Calculated properties

diamond-cubic Ge (space group Fd-3m), Si on Ge's site next to interstitial F, at the measured lattice, charge +1, C1 symmetry, atom: the defect's F, with 1 Si and 1 Ge as neighbours | DFT (r2SCAN) | bond angle Si-F-Ge: 159 degrees
amorphous In-Ga mixed oxide with a molar In-to-Ga ratio of 1:5, Ga atom (bonded to 4 O; 2.33 Å from the defect) at interstitial H (charge +1; as a hydroxyl; nearest metals Ga at 2.3 Å, Ga at 2.5 Å, Ga at 2.6 Å, Ga at 3.0 Å and Ga at 3.2 Å) | HSE06 on r2SCAN geometries (remark: such values missed their lab check; a learned potential made the glass) | quadrupole coupling C_Q of ⁷¹Ga: -16.8 MHz
ordered Hf0.5Zr0.5O2 (space group No. 7), scandium–strontium complex (ScHf–SrHf), polar orthorhombic phase, Hf and Zr in alternate (001) planes, charge 0, spin 1/2, about C1 symmetry, nucleus: O with 1 O at 2.08 Å, 2 Zr at 2.19 to 2.32 Å and 2 Hf at 2.20 to 2.25 Å, 2.08 Å from the atom with the most spin | hybrid DFT (HSE06) (remark: a lower, rearranged state exists) | isotropic ¹⁷O hyperfine coupling a: -73.8 MHz | axial ¹⁷O hyperfine coupling b (A∥ = a + 2b): -57.0 MHz | quadrupole coupling eQVzz/h of ¹⁷O: -5.23 MHz | field-gradient asymmetry η: 0.27 | net spin on the atom (in its Voronoi cell): 0.344 electrons | net s spin on the atom (in its PAW sphere): 0.011 electrons
4H-silicon carbide, beryllium substituting for carbon (BeC), 4H, q = +4, C site (4 × Si at 1.89 Å) | DFT (r2SCAN) | Bader charge of Si (mean over 2 atoms 2.0 Å from the defect's centre): 2.25 e | Bader charge of Si (one atom 2.1 Å from the defect's centre): 2.43 e | Bader charge of C (mean over 3 atoms 2.3 Å from the defect's centre): -2.92 e | Bader charge of Si (mean over 3 atoms 3.0 Å from the defect's centre): 2.74 e | Bader charge of Si (one atom 3.1 Å from the defect's centre): 2.42 e | Bader charge of C (mean over 3 atoms 3.2 Å from the defect's centre): -2.70 e
free-standing (010) slab of polar orthorhombic (Pca21) Hf0.5Zr0.5O2 with 6 cation layers, polar axis c, Hf and Zr in alternate planes, 2×1 cell, bare, doped with 1 Ge for Hf per 53 Å² cell, dopants in the middle layers | r2SCAN+rVV10 (remark: not checked against measurements) | mean change on doping in the bond vectors of cation layer 1 (counted from the surface, mean of both faces): 0.10 Å | mean change on doping in the bond vectors of cation layer 2 (counted from the surface, mean of both faces): 0.21 Å | mean change on doping in the bond vectors of cation layer 3 (counted from the surface, mean of both faces): 0.41 Å
bare Ru(0001), band of the symmetric Ru-N stretch of NH2 bonded to two Ru (2 modes per cell) at the reacting site after the step N2H4 → NH2* + NH2* (N2H4 dissociates at its N-N bond), 1.0 nm² cell | r2SCAN+rVV10 (remark: the product may have lower forms) | mean length of the stretching bonds: 2.114 Å | Cartesian force constant between the bond's two atoms (along the bond): 6.9 eV/Å²
gaseous Pt(CO)3(py), name: tricarbonyl(pyridine)platinum | binary-encounter-Bethe (BEB) theory on Hartree-Fock orbitals with an ωB97M-V threshold (remark: not checked against measurements) | peak total electron-impact ionization cross section: 25.3 Å² | electron energy at the peak of the ionization cross section: 84 eV
a shorted capacitor of tetragonal (P4mm) PbZr0.5Ti0.5O3 (001) between Au(001) electrodes, 16 cation planes thick, ending in (Zr,Ti)O2 below and PbO above, ordered alloy, fcc Au strained to fit the film, abrupt single-domain model, polarized away from the top interface | r2SCAN+rVV10 (remark: not checked against measurements) | out-of-plane zero-field polarization of the structure in the film's middle: 69.9 μC/cm² | out-of-plane strain in the film's middle (relative to the bulk at the same in-plane lattice): -1.4 % | mean out-of-plane polar cation-anion offset in the bulk: 0.42 Å